Computed values

With DFT-LDA, we obtain for yttrium monochloride (YCl) (space group R-3m, rhombohedral) (at the lattice parameters of ZrCl) a density of states at the Fermi level of 1.155 states/eV per atom and a mean Fermi velocity of 1.676 10⁵ m/s.

Calculations on NaAlZr2O6 (space group P4/mmm, tetragonal) with GGA-PBEsol (remark: doubtful) yield a density of states within about 0.2 eV of the Fermi level of 0.081 states/eV per atom.

With DFT-LDA, we obtain for titanium mononitride (TiN) (space group P6_3/mmc, hexagonal) (remark: doubtful) a mean Fermi velocity of 3.711 10⁵ m/s.

Calculations on CSi2O6 (space group C2, monoclinic) with vdW-DF-C09 yield a formation energy of -2.20 eV/atom.